Simulation summary

r2SCAN ΔSCF on r2SCAN+rVV10 geometries predicts that a surface Zn atom (bonded to 2 O and 2 F, and to Cl of the adsorbate; 2.6 Å below the adsorbate-free surface's top heavy atom) beside intact adsorbed MoO2Cl2 on fluorinated wurtzite ZnO(10-10) with 11.9 F per nm² (coverage 0.75 per nm²) (remark: its lab check passed, but had no case like this; the surface is metastable, as it has a lower form; partly dissociated, with a bond stretched by over 18%; at best metastable, as a reacted form is lower; a bond of the surface opens) has a Zn 2p3/2 core-level shift with respect to the substrate line of 0.59 eV, a Zn 2p3/2 XPS shift due to initial-state effects, measured from the substrate's own peak of 0.19 eV and a final-state contribution to the Zn 2p3/2 core-level shift relative to the substrate peak of 0.40 eV.